Zr-Co-Hg compound ZrCoHg in #189 by DFT-PBEsol → bulk elastic modulus 151 GPa
Y4SnC2Bi in #187, neutral vacant Y site (site 1 of 2), 32-atom cell, chemical potentials of the pure elements by PET-OMAD-S (machine-learned potential) → formation energy 4.4 eV
perovskite YGaO3(001), 10.5 Å thin film by r2SCAN+D3(BJ) → surface energy per unit area 1.8 J/m^2
francium hafnium telluride (Fr4HfTe4) in #121, (110) surface, 16.4 Å thin film by MS0 (remark: doubtful: it includes the strain energy of another functional's geometry) → surface energy per unit area 0.2 J/m^2
Ru-Co-Cu-Al compound Ru2CoCuAl2 in #123 by r2SCAN+rVV10 → E_f -0.2 eV atom⁻¹
Ta-W compound Ta3W in #123, neutral vacant Ta site (next to 4 Ta and 4 W), W-rich limit, 32-atom supercell by DFT-r2SCAN → formation energy 3.8 eV
iridium palladium nickel silicide (IrPdNi2Si2) in #99 by SevenNet-l3i5 (machine-learned potential) → polycrystalline shear modulus in the Voigt-Reuss-Hill approximation 57.43 GPa, VRH-averaged elastic modulus E 160.1 GPa, C11 307.0 GPa, C12 233.6 GPa, C13 198.8 GPa, C33 383.4 GPa
Ca-Mg-Ga-Al compound Ca2MgGa3Al4 in #115 by optB86b-vdW → electronic density of states near the Fermi level (within about 0.4 eV) 0.298 states/eV per atom
spinel SnGe2N4 by r2SCAN+D3(BJ) → computed largest energy gap near the Fermi level 2.047 eV, computed energy separation between the highest filled and lowest empty states 2.047 eV
Fe2Co4CGe2(101) in #139, 12.4 Å thin film by DFT-r2SCAN (remark: doubtful: it includes the strain energy of another functional's geometry) → surface energy per unit area 1.0 J/m^2
SrAg2S2 in P-3m1, Pb substituting for Sr, 1 in 9 by WC (remark: doubtful: it includes the strain energy of another functional's geometry) → energy of substitution 3.5 eV
Fr2LaAgBr6 in Fm-3m, neutral La interstitial, 40-atom cell by HISS → computed largest energy gap near the Fermi level 3.045 eV, computed energy separation between the highest filled and lowest empty states 0.837 eV, net spin magnetisation per cell 3 μ_B, maximum spin magnetic moment on a single atom 0.897 μ_B
HgZn3Se4 in Pmn21, Bi substituting for Hg, 1 in 4 by DFT-HSE06 → computed largest energy gap near the Fermi level 1.758 eV, computed energy separation between the highest filled and lowest empty states 0.000 eV
Hf3Nb4C2N5 in #1, substitutional Se on the N site (site 3 of 5), 1/10 substitution by r2SCAN+rVV10 (remark: doubtful: the cells may differ in a second way, such as a distortion that only some of them made, so their differences needn't come from the stated change) → electronic density of states near the Fermi level (within about 0.4 eV) 0.294 states/eV per atom
potassium indium bromide (K3InBr4) in #139 by r2SCAN+rVV10 → E_f -1.8 eV atom⁻¹
ordered Sc0.2In0.8N(010) in #8, 5.3 Å thin film by DFT-HSE06 → surface energy per unit area 1.5 J/m^2